Simulation summary

With AM05, we obtain for LiSc2BiO6 (No. 146) a calculated band gap of 2.36 eV.

Calculations on MgHg2ZnTe4 (No. 25) (under uniaxial strain of -1% in the [001] direction) with HSE06 yield a calculated band gap of 1.14 eV.

Calculations on CaGeBr6 (Fm-3m) with HSE06 yield a calculated band gap of 0.97 eV.

Calculations on La2Sn2O7 (No. 227) ([001]–[110] shear strain: +2.25%) with PBE0 yield a calculated band gap of 5.19 eV. In experiments on unstrained La2Sn2O7 (pyrochlore, Fd-3m), the band gap is 4.3 eV.

With HSE03, we obtain for Mn2GaAl (No. 123) a calculated band gap of 0.00 eV.

With HSE06, we obtain for NaScAg2Cl6 (No. 146) (at p = 6 GPa) a calculated band gap of 4.58 eV.

Calculations on a 2D sheet of MgCl2 (in-plane ε_xx = ε_yy = +1%) with HSE06 yield a calculated band gap of 7.44 eV.

With PBEsol, we obtain for Pb2TiBiSe6 (No. 148) (-3% equibiaxial strain in (0001), other strain components zero) a calculated band gap of 0.00 eV.

Calculations on ErNiAs (No. 216) with PBEsol+U yield a calculated band gap of 0.34 eV.

Calculations on face-centered cubic Ar with HSE06+D3 yield a calculated band gap of 10.19 eV. Measurements on it find a band gap of 14.16 eV (solid).

With PBEsol, we obtain for Cr2TiTe2Se2 (No. 8) a calculated band gap of 0.00 eV.

With HSE06, we obtain for Nb4Ta3Mo2 (No. 164) a calculated band gap of 0.00 eV.

Calculations on Mg2Sc2Pt3 (No. 166) (-1.5% biaxial strain parallel to (0001)) with r2SCAN yield a calculated band gap of 0.00 eV.

Calculations on K2LiScBr6 (I4/m) (-0.75% biaxial strain in the (001) plane) with r²SCAN0 yield a calculated band gap of 5.64 eV.

Calculations on Ge2H12B2N2 (P21/c) with HSE06 yield a calculated band gap of 5.06 eV.

Calculations on C4H6N6O3 (No. 15) with PBE0 yield a calculated band gap of 4.20 eV.

Calculations on C14H14N4O4 (No. 2) (at p = 1 GPa) with r²SCAN+D3(BJ) yield a calculated band gap of 1.88 eV.

With SCAN, we obtain for Pd2B (No. 194) a calculated band gap of 0.00 eV.

Calculations on MgHgPb2As4 (No. 82) with PBEsol yield a calculated band gap of 0.00 eV.

Calculations on MgAgInTe3 (No. 8) with PBEsol+D3 yield a calculated band gap of 0.33 eV.

Calculations on Zn2Cd2S2SeTe (No. 39) with HSE06 yield a calculated band gap of 1.68 eV.

Calculations on AgSn2Se3 (No. 71) (+2% biaxial strain parallel to (001)) with TPSS yield a calculated band gap of 0.00 eV.

With HSE06, we obtain for TiNiGe (No. 189) (+1.6% biaxial strain parallel to (10-10)) a calculated band gap of 0.00 eV.

Calculations on Ir7RhNi2 (No. 156) with r2SCAN yield a calculated band gap of 0.00 eV.